| compound | theory | elastic stiffness coefficient c33 [GPa] | elastic stiffness coefficient c44 [GPa] | elastic stiffness coefficient c66 [GPa] |
|---|---|---|---|---|
| ilmenite magnesium titanium trioxide | BLYP | 249 | 67.5 | 89.2 |